Computed values

Zn at an interstitial site (Zn<sub>i</sub>) in c-boron nitride (1 × 10²⁰ neutral defects per cubic centimeter) was studied in HSE06 (partly with r2SCAN force constants) + T-matrix and Boltzmann transport (remark: the same calculation in r2SCAN missed its lab check; from a small supercell, whose images affect the defect strongly), where its mean phonon-defect scattering rate (3 THz) equals 4.6 ns⁻¹, its mean phonon-defect scattering rate (4 THz) equals 28 ns⁻¹, its mean phonon-defect scattering rate (6 THz) equals 710 ns⁻¹, its mean phonon-defect scattering rate (8 THz) equals 330 ns⁻¹, its mean phonon-defect scattering rate (12 THz) equals 210 ns⁻¹ and its mean phonon-defect scattering rate (16 THz) equals 220 ns⁻¹.
Within r2SCAN + T-matrix and Boltzmann transport, a Hf-for-Si substitution (Hf<sub>Si</sub>) in β-trisilicon tetranitride (defects of charge -2 at 1 × 10²⁰ cm⁻³, no scattering by free electrons or holes) (remark: this method missed its lab check on dopants that give free carriers; the defect's scattering is probably a little low; this method makes the pure crystal's conductivity far too high) is found to have a mean phonon-defect scattering rate (2 THz) of 12 ns⁻¹, a mean phonon-defect scattering rate (3 THz) of 370 ns⁻¹, a mean phonon-defect scattering rate (4 THz) of 390 ns⁻¹, a mean phonon-defect scattering rate (6 THz) of 260 ns⁻¹, a mean phonon-defect scattering rate (8 THz) of 220 ns⁻¹ and a mean phonon-defect scattering rate (12 THz) of 200 ns⁻¹.
A Sr substitutional (Sr<sub>C</sub>) in carbon (Fd-3m, no. 227) (q = +1, S = 3/2, without phonon–carrier scattering, n<sub>def</sub> = 1×10²⁰ cm⁻³) was studied in HSE06 (partly with r2SCAN force constants) + T-matrix and Boltzmann transport (remark: the same calculation in r2SCAN missed its lab check on dopants that give free carriers; leaves out scattering by the defect's spin or reorientation; from a small supercell, whose images affect the defect strongly), where its mean phonon-defect scattering rate (4 THz) equals 500 ns⁻¹, its mean phonon-defect scattering rate (6 THz) equals 350 ns⁻¹, its mean phonon-defect scattering rate (8 THz) equals 50 ns⁻¹, its mean phonon-defect scattering rate (12 THz) equals 71 ns⁻¹, its mean phonon-defect scattering rate (16 THz) equals 150 ns⁻¹ and its mean phonon-defect scattering rate (24 THz) equals 150 ns⁻¹.
Within r2SCAN + T-matrix and Boltzmann transport, Fe on Ga's site in α-Ga2O3 (R-3c) (charge +2, 3 unpaired electrons, no free-carrier scattering, 1e20 defects/cm³) (remark: this method missed its lab check on dopants that give free carriers; the defect's scattering is probably a little low; leaves out scattering by the defect's spin or reorientation) is found to have a mean phonon-defect scattering rate (1.5 THz) of 1.5 ns⁻¹, a mean phonon-defect scattering rate (2 THz) of 5.9 ns⁻¹, a mean phonon-defect scattering rate (3 THz) of 67 ns⁻¹, a mean phonon-defect scattering rate (4 THz) of 74 ns⁻¹, a mean phonon-defect scattering rate (6 THz) of 81 ns⁻¹ and a mean phonon-defect scattering rate (8 THz) of 110 ns⁻¹.